Calculated properties

According to r2SCAN+rVV10, HfCl4 adsorbed on chlorinated α-Al2O3(0001), with 5.1 terminal Cl and 5.1 bridging OH per nm² (coverage 0.73 per nm², intact) has a shortest bond from adsorbate Hf to surface Cl of 2.59 Å, a shortest bond from adsorbate Cl to surface Al of 2.38 Å and a largest change in Hf-Cl bond length on adsorption of 0.258 Å.